compound	system	theory	remark	XPS chemical shift ΔE_b of the O 1s level relative to its mean in the defect-free film [eV]
amorphous In-Ga-Zn oxide (In:Ga:Zn = 2:3:1)	O atom (neighbours Ga at 1.95 Å (which has 5 O), In at 2.09 Å (4 O), In at 2.32 Å (5 O), In at 2.39 Å (6 O); 2.66 Å from the defect) at an O vacancy holding one H (charge +1; as H on metal; the missing O was bonded to 2 In and 2 Ga; nearest metals Ga at 1.9 Å, Ga at 2.2 Å, In at 2.4 Å, In at 2.4 Å and Zn at 3.5 Å)	LAK ΔSCF on r2SCAN geometries	not checked against measurements; a learned potential made the glass; without the cell's charged background, about 0.2 eV higher per unit of positive charge	0.03